First-principles data

HSE06 hybrid DFT gives the (110) face of Hf₄MoPd₃ (space group P4/mmm) (11.5 Å film) a work function of 4.0 eV.
PET-OMat-S+D3(BJ) (machine-learned potential) predicts that Bi₅As₃Te₆ (space group Pm) has a volume of 31 Å³/atom.
DFT (PBEsol) predicts that the (110) face of YCuP (space group I4₁md) (5.5 Å film) has a surface energy of 1.5 J/m2.
PET-MAD-S 1.6 (machine-learned potential) predicts that Ba₆Zn₃InGe₄ (space group C2) has a bulk modulus of 34 GPa.